Calculated properties

a single Nb adatom on monolayer MoTe2
functional: r2SCAN+rVV10
remark: the adatom is metastable, as it's lower once it enters or rearranges the surface
distance to the closest Te atom at the energetically most favorable site: 2.69 Å
adatom height at the lowest-energy site, relative to the outermost atom of the clean surface: 1.58 Å
QTAIM (Bader) charge at the minimum-energy site: 0.70 e
magnitude of the adatom's Hirshfeld magnetic moment (spin only) at the lowest-energy site: 2.95 μB